At the r2SCAN level, a neutral Pt vacancy in RuPtO4 (I41md) (24-atom cell) shows a density of electronic states g(E) within roughly 0.4 eV on either side of the Fermi level of 0.523 states/eV per atom.

At the TASK level, Mg14ZnSi (P-6m2) shows a density of electronic states g(E) within roughly 0.4 eV on either side of the Fermi level of 0.308 states/eV per atom.

According to r2SCAN, Zr3Ta2AlC2 (P3m1) has a density of electronic states g(E) within roughly 0.4 eV on either side of the Fermi level of 0.593 states/eV per atom.

According to r²SCAN+D3(BJ), substitutional S on the Se site (SSe) (site 2 of 2) in niobium(IV) selenide (P6_3/mmc) (1 out of 32) (remark: doubtful: the cells may differ in a second way, such as a distortion that only some of them made, so their differences needn't come from the stated change) has a density of electronic states g(E) within roughly 0.4 eV on either side of the Fermi level of 0.570 states/eV per atom.

At the HISS level, WAu19Sn4 (R3) shows a density of electronic states g(E) within roughly 0.4 eV on either side of the Fermi level of 0.274 states/eV per atom.

At the r²SCAN+SOC level, Hf5TiNbN7 (R3m) shows a density of electronic states g(E) within roughly 0.4 eV on either side of the Fermi level of 0.336 states/eV per atom.

According to HSE06, substitutional Hg on the In site (HgIn) (16-fold site) in In6Al7 (R-3m) (1 out of 24) (remark: doubtful) has a density of electronic states g(E) within roughly 0.4 eV on either side of the Fermi level of 0.361 states/eV per atom.

According to r2SCAN, substitutional Ta on the Zr site (TaZr) (site 2 of 2) in Zr4AuC2As (P-6m2) (1 out of 16) has a density of electronic states g(E) within roughly 0.4 eV on either side of the Fermi level of 0.489 states/eV per atom.

At the r2SCAN level, Ti5Se4 (I4/m) shows a density of electronic states g(E) within roughly 0.4 eV on either side of the Fermi level of 0.702 states/eV per atom.

According to SOGGA, substitutional Zn on the Cu site (ZnCu) in eta-Ti4Cu2O (1 out of 8) has a density of electronic states g(E) within roughly 0.4 eV on either side of the Fermi level of 0.908 states/eV per atom, a spin polarization near EF of -4.87 %, a total spin magnetic moment of the cell of 3.079 μ_B and a largest local magnetic moment (spin contribution) of 0.223 μ_B.

According to OFR2, Pb substituting for Mg in SrMgAu5 (I-4m2) (1 in 4) has a density of electronic states g(E) within roughly 0.4 eV on either side of the Fermi level of 0.328 states/eV per atom.

According to BLYP, a neutral Cr vacancy (VCr) in TiCrAl6 (P4/mmm) (32 atoms per supercell) has a density of electronic states g(E) within roughly 0.4 eV on either side of the Fermi level of 0.434 states/eV per atom, a spin polarization near EF of 0.55 %, a total spin magnetic moment of the cell of 3.633 μ_B and a largest local magnetic moment (spin contribution) of 1.982 μ_B.